DFT results

1. C14H9CuN6S in P-1: r2SCAN+rVV10 bulk/shear modulus ratio 2.47, longitudinal wave velocity 3.86 km s⁻¹, transverse acoustic velocity 1.98 km s⁻¹, vm 2.22 km s⁻¹, Debye characteristic temperature 302 K, amorphous limit of the lattice thermal conductivity 0.91 W/mK